With r2SCAN meta-GGA, we obtain for Mg4O3S [I-42m] (at 12 GPa) a theoretical energy band gap of 4.7 eV. Calculations on BaAg2S2 [P-3m1] with WC yield a theoretical energy band gap of 0.8 eV. Calculations on Sr2CdI6 [C2/m] with DSH yield a theoretical energy band gap of 4.4 eV. Calculations on ZrHfGe2Sb2 [P4mm] with r2SCAN meta-GGA yield a theoretical energy band gap of 0.0 eV.